Calculated properties

Crystal & System & Theory & Remark & Result \\
\hline
amorphous Si3N4 with 4.3 NH2 and 4.3 NH per nm² & reaction N-H* + Ru(acac)2(CO)2 → N-Ru(acac)(CO)2* + Hacac (Ru(acac)2(CO)2 = bis(acetylacetonato)dicarbonylruthenium), 2.33 nm² cell & rev-vdW-DF2//r2SCAN+rVV10 & r2SCAN+rVV10 missed its lab check on barriers; its edge-sharing tetrahedra may be unusually reactive; one patch of a glass that a learned potential made; the saddle may be that of another motion; the slab has a lower form & activation energy from the adsorbed state 1.33 eV; apparent barrier (transition state vs. separated reactants) 0.46 eV \\
bare (100) face of TiN & reaction [C5H4N]* + Mo(cht)(CO)3 → [C5H4N]Mo(cht)(CO)2* + CO (Mo(cht)(CO)3 = tricarbonyl(cycloheptatriene)molybdenum) at a full inhibitor layer of pyridine (bound by pyridine → C5H4N* + ½ H2; 4.5 per nm²), less one molecule per cell,, 1.78 nm² of surface per supercell & rev-vdW-DF2//r2SCAN+rVV10 & not checked against measurements; a spectator ligand has slipped on or left its metal; its electronic state is in doubt & activation energy from the adsorbed state 3.00 eV \\
amorphous SiO2 with 4.1 OH per nm², carrying the product of O-H* + Ru(cymene)(chd) → O-Ru(cymene)(chd·H)* & reaction Ru(cymene)(chd·H)* + H2 → RuH(cymene)* + chd·H2, 1.45 nm² cell & optB88-vdW//r2SCAN+rVV10 & not checked against measurements; a higher saddle may lie on the way; a lower path may exist; a structure isn't fully relaxed; one patch of a glass that a learned potential made; the precursor's own reaction is doubtful; the slab has a lower form & activation energy from the adsorbed state 1.52 eV; apparent barrier (transition state vs. separated reactants) 1.32 eV \\
chlorinated ($\bar{1}$11) face of monoclinic-phase HfO$_{2}$ with 2.3 singly coordinated and 6.9 bridging Cl ligands per nm² & reaction Cl* + Hf(MeCp)2Me(OMe) → OMe* + Hf(MeCp)2MeCl (Hf(MeCp)2Me(OMe) = methoxo(methyl)bis(methylcyclopentadienyl)hafnium), 1.31 nm² of surface per supercell & ωB97M-V//r2SCAN+rVV10 & r2SCAN+rVV10 missed its lab check on barriers; includes the strain of a crowded layer & activation energy from the adsorbed state 1.84 eV; apparent barrier (transition state vs. separated reactants) 0.95 eV \\